Calculated properties

1. a-Si3N4 surface bearing 4.3 NH2 groups and 4.3 NH groups per nm², reaction N-H* + MoOF4 → N-MoOF3* + HF, 1.16 nm² of surface per supercell: HSE06-D3(BJ)//r2SCAN+rVV10 (remark: r2SCAN+rVV10 missed its lab check on barriers; its edge-sharing tetrahedra may be unusually reactive; one patch of a glass that a learned potential made; the slab has a lower form) ETS relative to the separated reactants -0.85 eV
2. a-SiO2 with a surface OH coverage of 4.1 per nm², reaction [C4H11O2Si]* + Ru(tmm)(CO)3 → [C4H11O2Si]Ru(tmm)(CO)2* + CO (Ru(tmm)(CO)3 = tricarbonyl(trimethylenemethane)ruthenium) at a full inhibitor layer of butyltrihydroxysilane (bound by Si(nBu)(OH)3 + H* → SiC4H11O2* + H2O; 2.8 per nm²), less one molecule per cell,, 1.45 nm² of surface per supercell: optB88-vdW//r2SCAN+rVV10 (remark: not checked against measurements; one patch of a glass that a learned potential made; the slab has a lower form) adsorbed-product state energy with respect to the isolated reactants 0.53 eV, reaction energy from the separated reactants to the separated products 0.77 eV
3. amorphous In-Ga-Zn oxide (In:Ga:Zn = 3:1:2), O atom (bonded to 2 In and 1 Ga; 3.03 Å from the defect) at an O vacancy (charge 0; the missing O was bonded to 4 In; nearest metals In at 1.7 Å, In at 2.1 Å, In at 2.2 Å, In at 2.4 Å and Ga at 3.4 Å): HSE06 on r2SCAN geometries (remark: such values missed their lab check; a learned potential made the glass; includes a lasting rearrangement of the glass) electric quadrupole coupling constant C_Q of the O-17 nucleus 4.89 MHz
4. 3C-gallium phosphide, Si hopping between interstitial positions, path: the lowest for long-range travel, charge +2: GGA-PBEsol (remark: not checked against measurements) diffusion barrier 1.09 eV
5. amorphous InGaZnO4 of low density (5.53 g/cm³), Ga atom (neighbours O at 1.84, 1.88 and 1.88 Å; H at 1.58 Å; nearest metal Zn at 2.91 Å; 1.58 Å from the defect) at an O vacancy holding two H (charge 0; as two H on metals; the missing O was bonded to 1 In and 2 Ga; nearest metals Ga at 1.6 Å, In at 2.2 Å, Ga at 2.5 Å, Zn at 2.9 Å and Ga at 3.6 Å): r²SCAN (remark: such values missed their lab check; a learned potential made the glass) gallium-71 quadrupolar coupling C_Q -18.6 MHz, EFG asymmetry parameter η 0.84
6. otherwise H-terminated Si(111), band of the Si-H stretch of SiH bonded to three Si (3 modes per cell) at the reacting site after the step SiH2Cl2(g) → SiHCl2* + H* (at two neighbouring top atoms (bare Si and bare Si)), computational cell 1.2 nm² in area: GGA-PBEsol (remark: not checked against measurements; the product may have lower forms; rough, from few k-points) IIR per cell (in-plane, x + y) 2.5 km/mol
7. bare monoclinic HfO2(001), surface O atom (bonded to H and 2 Hf; donating an H bond to O; level with the adsorbate-free surface's top heavy atom) beside reacted acetylacetone (enol) (split into C5H7O2 (on Hf) and H (on O)), coverage 0.95 per nm²: r2SCAN+rVV10 (remark: the surface is metastable, as it has a lower form; other products may be lower) r(O-H) 0.98 Å, minimum O–Hf bond length 2.07 Å, largest bond length d(O–Hf) 2.21 Å, H-bond distance between its own H and the accepting O atom 1.76 Å
8. gas-phase ion-pair formation e⁻ + Ta(OMe) → Ta⁺ + OCH3⁻ + e⁻: CCSD(T)//ωB97X-D3(BJ) (remark: not checked against measurements; spin-contaminated; an atom's spin-orbit lowering may be too small) thermochemical onset at 0 K 10.53 eV
9. wurtzite aluminum nitride in P6_3mc, C-for-N substitution, charge 0, spin 1/2, about Cs symmetry, nucleus: Al with 3 N at 1.87 to 1.92 Å and 1 C at 1.95 Å, 1.95 Å from the atom with the most spin, mean of 2 alike: DD-PBE0 on HSE06 geometries ²⁷Al CQ 4.07 MHz, atomic spin population (Voronoi partitioning) 0.021 electrons
10. uncovered (0001) face of cobalt, C atom (in C6H5S; bonded to H and 2 C, and to Co of the surface; C-C 1.43 to 1.44 Å, C-surface Co 2.32 Å; one of 2 alike) of reacted PhSH (split into C6H5S (on Co) and H (on Co)), surface coverage 1.19 nm⁻²: r2SCAN+rVV10 (remark: other products may be lower) r(C-H) 1.09 Å, perpendicular height above the outermost heavy atom of the adsorbate-free substrate 2.0 Å
11. bilayer of α-In2Se3-type Ga2S3 (fourfold side down) on α-In2Se3-type Ga2S3 (fourfold side up) sliding from AcBbA BcCaB to AcBbA CaAbC stacking, bottom-up stacking notation, uppercase anions: optB86b-vdW (remark: not checked against measurements; sensitive to the choice of valence shells) line energy of a shear domain wall in the Frenkel-Kontorova model 0.668 eV/nm, γDW (tensile, Frenkel-Kontorova) 1.220 eV/nm, width of a tensile domain wall in the Frenkel–Kontorova model 7.42 nm
12. gas-phase reaction Ir(OAc)3 → Ir(OAc)2 + OAc: ωB97M(2)//PBE0-D3(BJ) (remark: not checked against measurements) bond dissociation enthalpy at 298 K 339.8 kJ/mol
13. gas-phase dissociative ionization e⁻ + In(allyl)Me → In(allyl) + CH3⁺ + 2 e⁻: B2GP-PLYP-D3(BJ)//ωB97X-D3(BJ) (remark: not checked against measurements; a structure keeps a stray imaginary mode) thermochemical onset at 0 K 10.48 eV
14. a-Al2O3 with a surface OH coverage of 7.2 per nm², reaction O-H* + PH2(tBu) → O-PH2* + isobutane (PH2(tBu) = (tert-butyl)phosphine), 1.11 nm² of surface per supercell: optB88-vdW//r2SCAN+rVV10 (remark: not checked against measurements; one patch of a glass that a learned potential made; other bonds change too; the slab has a lower form) adsorbed-product state energy with respect to the isolated reactants -1.12 eV, reaction energy from the separated reactants to the separated products -0.60 eV, energy cost of desorbing the volatile by-product 0.52 eV
15. copper dialuminide (CuAl2) in I4/mcm, hydrogen trapped by the aluminum vacancy, H coordinated by 2 Al, vacancy formation energy included, H referenced to gas-phase H2 and removed Al to elemental Al: r²SCAN (remark: not checked against measurements) solution energy E_sol excluding zero-point energy 1.48 eV, solution energy E_sol including zero-point energy 1.53 eV
16. c-boron nitride, Si-for-N substitution, charge -1, defect conc. 1E20 cm-3, w/o free-carrier scattering: r2SCAN + T-matrix and Boltzmann transport (remark: this method missed its lab check on dopants that give free carriers; the defect's scattering is probably a little low) relative decrease in lattice thermal conductivity κL at 300 K 41 %, thermal resistivity increment ΔW (300 K) 0.85 m K/kW